Simulation summary

When Ag2CaBr4 (C2/m) is calculated with GGA-PBEsol, the bulk modulus is 22 GPa. When MgFeRh4Al2 (P4/mmm, tetragonal) is calculated with GGA-PBEsol, the bulk modulus is 194 GPa.